Calculated properties

We ran RPBE//rev-vdW-DF2 on the reaction Ru(PhEt)(chd)* → Ru(cyclo[C(CHCH3)CHCHCHCHCH])(chd)* + H* on Ru(0001) precovered with 3.8 NH per nm² (1.59 nm² cell, PhEt: ethylbenzene, chd: 1,3-cyclohexadiene) (remark: the reactant is unbound in this method, so this means little) and found that its activation energy (Ea) relative to the adsorbed reactant state is 0.62 eV. When the reaction cyclo[C(CH2CH3)CH2CH2CH2CH2CH]* → cyclo[C(CH2CH3)CH2CH2CH2CHCH]* + H* on Mo(110) is calculated with r2SCAN+rVV10//rev-vdW-DF2 (remark: the same calculation in rev-vdW-DF2 missed its lab check), the activation energy (Ea) relative to the adsorbed reactant state is 0.18 eV and the apparent activation energy relative to the gas-phase reactant is -1.68 eV. When the decomposition of surface-bound CH3N(CH)CH3 to surface-bound CH3N(CH)CH2 and hydrogen adatom on Ir(111) is calculated with optB88-vdW//rev-vdW-DF2 (remark: the same calculation in rev-vdW-DF2 missed its lab check), the activation energy (Ea) relative to the adsorbed reactant state is 0.96 eV. When the dissociation of adsorbed CH2NCH into adsorbed CH2NC and H on Mo/N-terminated β-Mo2N(001) is calculated with rev-vdW-DF2 (remark: this method missed its lab check; the program warned about an electronic state), the activation energy (Ea) relative to the adsorbed reactant state is 0.57 eV. We ran r2SCAN+rVV10//rev-vdW-DF2 on the reaction RhCp(CO)2* → RhCp(CO)* + CO* on Rh(111) precovered with 5.7 NH per nm² (1.57 nm² cell) (remark: the same calculation in rev-vdW-DF2 missed its lab check on clean surfaces' barriers; the slab's lower magnetic state isn't used) and found that its activation energy (Ea) relative to the adsorbed reactant state is 0.27 eV, its apparent activation energy relative to the gas-phase reactant is -2.66 eV and its ΔETS relative to the clean surface (gas-phase reference for both) is 0.94 eV. When the reaction CH3F* → CH3* + F* on Si-terminated tetragonal MoSi2(112) is calculated with rev-vdW-DF2 (remark: this method missed its lab check; a structure isn't fully relaxed), the activation energy (Ea) relative to the adsorbed reactant state is 0.50 eV and the apparent activation energy relative to the gas-phase reactant is 0.27 eV. We ran r2SCAN+rVV10//rev-vdW-DF2 on the surface step SiClOH(ads) → OH(ads) + SiCl(ads) on CsCl-structured RuSi(110) with mixed Ru/Si termination (remark: the same calculation in rev-vdW-DF2 missed its lab check) and found that its activation energy (Ea) relative to the adsorbed reactant state is 1.35 eV. When the reaction CCCC* → CCC* + C* on Al-terminated RuAl(100) is calculated with r2SCAN+rVV10//rev-vdW-DF2 (remark: the same calculation in rev-vdW-DF2 missed its lab check), the activation energy (Ea) relative to the adsorbed reactant state is 2.08 eV. When Al(CH3)3(ads) → Al(CH3)2(ads) + CH3(ads) on θ-CuAl2(001) (Al-terminated, Cl precoverage 8.2 nm⁻²) (slab area 1.46 × 10⁻¹⁴ cm² per cell) is calculated with optB88-vdW//rev-vdW-DF2 (remark: the same calculation in rev-vdW-DF2 missed its lab check on clean surfaces' barriers; the surface itself rearranges; the layer rearranges into a higher form than its reference, and a lower one may exist), the activation energy (Ea) relative to the adsorbed reactant state is 0.69 eV. We ran RPBE//rev-vdW-DF2 on surface decomposition of WO2Cl* to WO2* + Cl* on the Si termination of tetragonal-phase WSi2(112) (remark: the saddle has no imaginary mode on a rigid slab; the surface itself rearranges) and found that its activation energy (Ea) relative to the adsorbed reactant state is 0.43 eV. We ran r2SCAN+rVV10//rev-vdW-DF2 on the reaction cyclo[C(CHCH3)CHCHCHCH]* → cyclo[C(CHCH2)CHCHCHCH]* + H* on Ni-terminated δ-Ni2Si(100) (axes b < a < c) (remark: the same calculation in rev-vdW-DF2 missed its lab check) and found that its activation energy (Ea) relative to the adsorbed reactant state is 0.69 eV and its apparent activation energy relative to the gas-phase reactant is -2.30 eV. When splitting of chemisorbed SiF2N(CH3)2 into adsorbed SiFN(CH3)2 and a fluorine adatom on Si-terminated NbSi2(10-12) is calculated with rev-vdW-DF2 (remark: this method missed its lab check), the activation energy (Ea) relative to the adsorbed reactant state is 1.09 eV. When the surface reaction Al(N(CH3)2)2F(ads) → Al(N(CH3)2)2(ads) + F(ads) on Al3Ti(110) with Al termination is calculated with optB88-vdW//rev-vdW-DF2 (remark: the same calculation in rev-vdW-DF2 missed its lab check), the activation energy (Ea) relative to the adsorbed reactant state is 0.61 eV and the apparent activation energy relative to the gas-phase reactant is -2.25 eV. We ran r2SCAN+rVV10//rev-vdW-DF2 on the decomposition of adsorbed TaNBr2 to adsorbed TaNBr and adsorbed Br on the nitrogen-terminated (10-11) face of ε-TaN (remark: the same calculation in rev-vdW-DF2 missed its lab check) and found that its activation energy (Ea) relative to the adsorbed reactant state is 0.33 eV. We ran RPBE//rev-vdW-DF2 on the reaction SiI* → I* + Si* on Si/Ti-terminated C54-TiSi2(131) (axes a < b < c) (remark: the surface itself rearranges) and found that its activation energy (Ea) relative to the adsorbed reactant state is 0.22 eV. We ran optB88-vdW//rev-vdW-DF2 on Al(C2H5)2Br* dissociation into Al(C2H5)Br* and C2H5* on the Al/Sc-terminated Al3Sc(111) surface (remark: the same calculation in rev-vdW-DF2 missed its lab check) and found that its activation energy (Ea) relative to the adsorbed reactant state is 0.56 eV and its apparent activation energy relative to the gas-phase reactant is -1.24 eV. We ran r2SCAN+rVV10//rev-vdW-DF2 on the reaction SiClF* → SiCl* + F* on Si-terminated NiSi2(111) (remark: the same calculation in rev-vdW-DF2 missed its lab check) and found that its activation energy (Ea) relative to the adsorbed reactant state is 0.60 eV. We ran optB88-vdW//rev-vdW-DF2 on the reaction Ni(CH2CHCH2)* → Ni* + CH2CHCH2* on Al/Ni-terminated NiAl(110) (remark: the same calculation in rev-vdW-DF2 missed its lab check) and found that its activation energy (Ea) relative to the adsorbed reactant state is 1.29 eV. We ran RPBE//rev-vdW-DF2 on HCO* → CH* + O* on Co/Si-terminated CoSi(100) and found that its activation energy (Ea) relative to the adsorbed reactant state is 0.93 eV.